Simulation summary

1. ZnTe (space group F-43m) doped with Ga to 1.1×10²¹ cm⁻³ (6.25% substitution of Zn), ordered neutral dopants, r2SCAN+rVV10 lattice parameters of the pristine host, spin-orbit coupling neglected: HSE06 on r²SCAN geometries (remark: not checked against measurements; unreliable, as the coarse k-mesh may polarize the carriers falsely; its carriers are neither clearly free nor bound) valence band edge spin splitting (minority minus majority) 0.029 eV
2. non-crystalline SiO2 bearing 4.1 fluorine atoms per nm², etch step (*O)3SiF + HCl(g) → (*O)2SiClF + *OH (HCl breaking the Si-O back bond), Si site, starting coordination 1 F (1.56 Å) + 3 O (1.61, 1.62, 1.64 Å), rupture of the 1.64 Å bond, lateral cell area 1.45 nm²: HSE06-D3(BJ)//r²SCAN+rVV10 (remark: not checked against measurements; one patch of a glass that a learned potential made; one site of one small amorphous model; the surface is metastable, as it has a lower form) pre-reaction adsorption energy (negative = favorable) -0.31 eV, energy of the product state with respect to the non-interacting reactants -0.73 eV, reaction energy E_rxn of product formation at the best site located, referenced to infinitely separated reactants -0.86 eV
3. SiC (P6_3mc), WZ, (10-10)[-12-10] shear loading, other σ_ij = 0: DFT (PBEsol) (remark: the same calculation in r2SCAN missed its lab check) ideal shear strength τ_max (first peak of true stress vs. strain) 33.9 GPa
4. uncovered (110) face of tantalum, C atom (in C6H14NSi; bonded to H, N and 2 C; one of 2 alike) of reacted SiH3(NiPr2) (split into C6H14NSi (on Ta) and 3 × H (on Ta)), areal coverage of 0.81 per square nanometer: PBEsol ΔSCF on r²SCAN+rVV10 geometries (remark: its lab check passed, but had no case like this; other products may be lower; a charge-transfer final state, so the main line may lie higher) E_B(C 1s) (E_F = 0, calibrated to one experimental line) 285.40 eV
5. GaF3(01-12) at its fivefold site, ligand transfer F* + SiCl4 → Cl* + SiFCl3, which hands Cl to a top Ga atom (originally bonded to 5 F; already with 1 Cl in place of as many F), 2.01 nm² cell: HSE06-D3(BJ)//r²SCAN+rVV10 (remark: r2SCAN+rVV10 missed its lab check on barriers; a higher saddle may lie on the way; other bonds change too; the ligand ends on another atom; the saddle covers only a later part of the step) overall activation barrier including product desorption (maximum energy increase from any state to a subsequent one) 0.14 eV
6. ordered ZnSe0.25S0.75 (P-43m), Ag interstitial defect (Ag_i), ordered phase of the alloy: r2SCAN meta-GGA Bader charge on Ag for defect charge state q = +1 0.35 e, Bader charge on Ag for defect charge state q = -1 0.31 e
7. a-InGaZnO4 model prepared by cooling at 3 K/ps, metal with a share of the trapped electrons at an O vacancy (charge 0): LAK ΔSCF on r²SCAN geometries (remark: not checked against measurements; a learned potential made the glass) avg. ΔBE(Ga 2p) (20 Ga sites, vs. mean Ga BE of the defect-free film) -0.41 eV, lowest shift in Ga 2p core-electron binding energy (ΔCEBE) among 20 gallium sites, measured from the gallium mean in the defect-free film -0.93 eV, Ga 2p core-level shift (CLS) from the mean Ga 2p BE of the defect-free film, maximum across the 20 sites that are Ga 0.11 eV, site-to-site variation (1σ) in the Ga 2p core-level shift across the 20 sites where the atom in question is Ga 0.28 eV
8. hydroxylated (0001) surface of hexagonal La2O3 with 10.0 OH groups per nm², Cl atom (in AlCl; bonded to Al) of the adsorbed product of the step O-H* + O-AlMeCl* → (O)2AlCl* + CH4 (earlier: AlMe2Cl monomer binds at O-H and loses Me as CH4), areal coverage of 0.83 per square nanometer: r²SCAN+rVV10 (remark: one of several forms of this termination; the surface is metastable, as it has a lower form; the product may have lower forms) Cl-Al bond distance 2.15 Å, Δz above the uppermost heavy atom of the adsorbate-free surface 2.8 Å
9. Pd vacancy on MnP-structured PdSi(100) with Si termination, unreconstructed surface: RPBE (remark: not checked against measurements; its lowest form is Si vacancy plus Si on Pd's site; another, rearranged cut of this plane is lower; this ideal face wouldn't be stable in equilibrium) effective formation energy E_f,eff at T = 300 °C, referenced to the stoichiometric bulk -0.65 eV
10. amorphous Ga2O3 (a-Ga2O3), O atom (bonded to 3 Ga; 3.04 Å from the defect) at interstitial H (charge -1; as H on metal; nearest metals Ga at 1.5 Å, Ga at 2.4 Å, Ga at 3.1 Å, Ga at 3.2 Å and Ga at 3.3 Å): HSE06 on r²SCAN geometries (remark: such values missed their lab check; a learned potential made the glass; usually not the lowest form at this charge) ¹⁷O NMR quadrupolar coupling parameter C_Q 5.82 MHz
11. rutile SnO2, Sb–N defect pair (SbSn–NO), charge +1, spin 1/2, about Cs symmetry, nucleus: Sn with 5 O at 2.04 to 2.13 Å and 1 N at 2.14 Å, 2.14 Å from the atom with the most spin: DD-PBE0 on HSE06 geometries atomic spin population (Voronoi partitioning) -0.006 electrons
12. bulk diffusion of P in Rh: r2SCAN meta-GGA (remark: this method missed its lab check) migration barrier of the P_Rh–V_Rh complex 0.75 eV, migration barrier of the P interstitial or interstitialcy 2.13 eV
13. gaseous Ir(C2H5)Cl3I: ωB97X-D3(BJ) net dipole moment 4.43 D
14. regular O atom (as a self-trapping site) near the interface of amorphous Al2O3 on amorphous InGaZn4O7, distance to interface 1 = 3.0 Å, in a-Al2O3, Al coordination number 2: HSE06 hybrid DFT (remark: one site in one model; shallow levels aren't counted) stable charge state at the a-InGaZn4O7 VBM 1 e, q at E_F = E_CBM of amorphous InGaZn4O7 0.00 e
15. CH3CH2I* dissociation to CH2CH2I* + H* on CH2CHCHCH2/Mo(110) with 1.8 CH2CHCHCH2 species/nm², in-plane cell area 1.12 nm²: RPBE//rev-vdW-DF2 (remark: the layer has a lower arrangement that the search missed; any barrier to entering the layer is left out; the saddle is mainly another motion than the bond's breaking; further bonds break past the saddle) energy of the activated complex relative to the reactant in the gas phase -0.04 eV
16. HfO2 (amorphous, 6.7 surface OH per nm²), N atom (bonded to 2 C and Si, and to Hf of the surface) of intact adsorbed SiH3(NEt2), areal coverage of 0.84 per square nanometer: r²SCAN ΔSCF on r²SCAN+rVV10 geometries (remark: not checked against measurements; one small patch, and a learned potential made the glass) core-level N 1s binding-energy shift (relative to N bonded to 2 C and Si in gaseous SiH3(NEt2)) -0.43 eV, initial-state part of the N 1s shift (relative to N bonded to 2 C and Si in gaseous SiH3(NEt2)) 0.94 eV, final-state (screening) part of the N 1s shift (relative to N bonded to 2 C and Si in gaseous SiH3(NEt2)) -1.37 eV
17. AlN(10-10) surface with each top-layer Al capped by one OH and each top-layer N by one H, band of the N-H stretch of weakly hydrogen-bonded NH bonded to three Al (the higher in wavenumber of 2 such; one mode per cell) at the reacting site after the step O-H* + MoO2Cl2 → O-MoO2Cl* + HCl, in-plane cell area of 0.9 nm²: r²SCAN+rVV10 (remark: the product may have lower forms) mean length of the bonds involved in the stretch 1.025 Å, longitudinal Cartesian force constant between the bonded atoms 37.7 eV/Å², d_HB(H···O) 2.22 Å
18. RuTi (Pm-3m), C interstitial defect (C_i), lowest-energy site, C coordinated by 2 Ru and 4 Ti, C from CH4 with H2 as by-product: RPBE on rescaled r²SCAN geometries (remark: not checked against measurements) solution energy without ZPE correction 2.72 eV, solution energy with zero-point vibrational energy (ZPVE) evaluated at the r2SCAN level 2.19 eV
19. indium gallium oxide (amorphous, 1 In per 2 Ga), O atom (neighbours Ga at 1.91 Å (which has 4 O), Ga at 1.95 Å (4 O), In at 2.15 Å (5 O); 1.7 Å from the defect) at an O vacancy (charge +2; the missing O was bonded to 1 In and 2 Ga; nearest metals Ga at 1.8 Å, In at 2.1 Å, Ga at 2.6 Å, Ga at 3.2 Å and In at 3.3 Å): r²SCAN with a full core hole (remark: such values missed their lab check; a learned potential made the glass; includes a lasting rearrangement of the glass) defect-induced shift of the same atom's O K-edge onset -0.01 eV, O K-edge NEXAFS centroid shift referenced to the same atom without the defect 0.33 eV
20. H interstitial near the o-HfO2(100)/a-Al2O3 interface, 1.5 Å into the orthorhombic HfO2 from interface 1, bonded to 1 Hf + 1 O at charge +1, bonded to 2 Hf at charge -1: r2SCAN meta-GGA (remark: one site in one model; a metastable level in HSE06; the H stays a proton, with its electrons on the stack's own atoms; the same calculation in HSE06 missed its lab check) defect charge transition energy (+1/0) above the valence band edge of orthorhombic HfO2 4.58 eV, defect charge transition energy (0/-1) above the valence band edge of orthorhombic HfO2 1.78 eV
21. Hf adatom on Al(100): transition-state theory on PBEsol with r²SCAN+rVV10's prefactor (remark: the same calculation in r2SCAN+rVV10 missed its lab check on barriers; the prefactor is assumed, and may be tenfold off; only a scale, as the barrier is under 3 kT) rate per path of the adatom exchange mechanism with a surface-layer atom at 400 °C 1.5e+11 s⁻¹
22. Re at the Ru(0001)/O-terminated α-quartz SiO2(0001) coincidence interface, areal solute density 1/0.82 nm⁻², commensurate 13:4 surface cells, θ = 13.9°, ε(SiO2) = -0.9%, -0.9%: DFT (PBEsol) (remark: not checked against measurements; an idealized interface, with no sites tried inside the SiO2) min E_seg vs. substitutional solute in bulk Ru (E_seg < 0: segregation favored) -0.31 eV
23. (111) surface of copper, initially bare, with 18.2 chlorine atoms added per square nanometer, recoil ejection of CuCl from the surface, CuCl with its shared ligands kicked outward normal to the surface, its Cu bonded to 1 surface Cu and 3 surface Cl atoms, its Cl atoms making 2 bonds to surface Cu, Cu 1.75 Å under the uppermost atom, 0.66 nm², 0 K: RPBE on r²SCAN geometries (remark: the same calculation in r2SCAN missed its lab check on differences between elements' cohesive energies) E_removal (neutral CuCl to infinite separation, unrelaxed) 2.03 eV
24. substitutionally Nb-doped MgZnO2 (Pmc21), Nb_Zn on 3.12% of the Zn sites, 6.6×10²⁰ cm⁻³, ordered alloy phase, periodic dopants in the neutral charge state, undoped r2SCAN lattice vectors, spin-orbit effects omitted: r2SCAN meta-GGA (remark: not checked against measurements; one dopant per cell can't show mixed charge states) free electrons per dopant 1
25. thermal ALD of Mo2N on Mo/N-terminated β-Mo2N(001) from Mo((CH3)3CN)2(N(CH3)2)2, then (CH3)2NNH2, doses: 10 Pa for 2 s then 100 Pa for 10 s, with 5 s purges: a mean-field microkinetic model on rev-vdW-DF2 (worse than guessing on published processes) (remark: this model missed its lab check; the model lacks some of a nitride's states, so a lack of growth may be false; the model has no sink for the precursor's carbon, so any that stays limits growth; saturation is unsure, as dense layers rebuild the surface; no growth of Mo2N, with solid C favoured; that may be false, as this functional puts deposition too far uphill) net areal density of Mo atoms added per cycle at 100 °C 0.00 atoms/nm², net areal density of N atoms added per cycle at 100 °C 0.029 atoms/nm², net areal density of Mo atoms added per cycle at 200 °C 0.00 atoms/nm², net areal density of N atoms added per cycle at 200 °C 0.00 atoms/nm², net areal density of Mo atoms added per cycle at 300 °C 0.00 atoms/nm², net areal density of N atoms added per cycle at 300 °C 0.00 atoms/nm²
26. wurtzite GaN, F–P defect pair (F_i–P_N), spin state with total moment 1 μB for defect charge 0 and 0 μB for defect charge -1: DD-r²SCAN + one-dimensional multiphonon theory with HSE06 coupling (remark: one charge is never the lowest (negative U); such values missed their lab check badly, and real capture can be far faster) direct non-radiative multiphonon capture cross-section for electrons at 300 K, defect initially in charge state 0 1.2e-19 cm²
27. adsorbed HCOOH on Ir(211) bearing 1.6 preadsorbed 1,1,1,5,5,5-hexafluoroacetylacetonate (hfac) groups per nm², 1.82 nm² cell, hfac: hexafluoroacetylacetonate: RPBE//rev-vdW-DF2 (remark: the same calculation in rev-vdW-DF2 missed its lab check on clean surfaces; the clean surface's cell may differ in width) change in adsorption energy relative to the clean surface (positive = weaker binding) -0.18 eV
28. uncovered (111) face of nickel, surface Ni atom (bonded to 9 Ni, and to Ti of the adsorbate; level with the adsorbate-free surface's top heavy atom; one of 2 alike) beside the adsorbed product of the step Ti(NMe2)4 → Ti(NMe2)3* + NMe2*, areal coverage of 1.20 per square nanometer: PBEsol ΔSCF on r²SCAN+rVV10 geometries (remark: its lab check passed, but had no case like this; its calibration, in a metal, may not carry over; the product may have lower forms; about the mean of a spin-split line) E_B(Ni 2p3/2) (E_F = 0, calibrated to one experimental line) 851.83 eV
29. monoclinic ZrO2, F–C defect pair (FO–CO), charge 0, spin 1/2, on the O site with 4 Zr at a mean 2.21 Å and the O site with 3 Zr at a mean 2.09 Å, about C1 symmetry, nucleus: Zr with 5 O at 2.09 to 2.17 Å, 1 F at 2.22 Å and 1 C at 2.24 Å, 2.24 Å from the atom with the most spin: PBEsol on HSE06 geometries (remark: this charge is never the stable one; the isotropic part lacks core polarization) anisotropic component (A∥ − A_iso)/2 of the ⁹¹Zr hyperfine tensor -11.2 MHz
30. indium gallium oxide (amorphous, 3 In per 1 Ga), O atom (bonded to 1 In and 2 Ga; 3.14 Å from the defect) at an O vacancy (charge +2; the missing O was bonded to 2 In and 1 Ga; nearest metals Ga at 2.0 Å, In at 2.5 Å, In at 3.0 Å, In at 3.2 Å and Ga at 3.4 Å): LAK on r²SCAN geometries (remark: such values missed their lab check; a learned potential made the glass; includes a lasting rearrangement of the glass) ¹⁷O NMR quadrupolar coupling parameter C_Q 4.94 MHz
31. SiO2 on Si(001) (model 3), Si atom (bonded to 1 S at 2.15 Å and 3 Si at 2.30 to 2.36 Å; bonded to the added S; 0.9 Å into the Si from the interface) at a Si dangling bond (backed by three Si, a centre of the Pb family) with added SH (charge 0; 0.3 Å into the amorphous SiO2 from the interface) in a stack: r²SCAN ΔSCF on HSE06 geometries (remark: atoms' shifts narrowly missed their lab check; one small model of the interface; the frozen core made Si's shifts 12% too large in test molecules) Si 2p core-level shift relative to the mean binding energy inside defect-free Si 0.34 eV
32. MgO (Fm-3m), Li on Mg's site next to N on O's site, charge +3, Cs symmetry, local vibrational mode: the 2nd highest of 3, an asymmetric O-N-O stretch: HSE06 at r²SCAN's lattice (remark: its lab check passed, but had no case like this) wave number within the harmonic approximation 975 cm⁻¹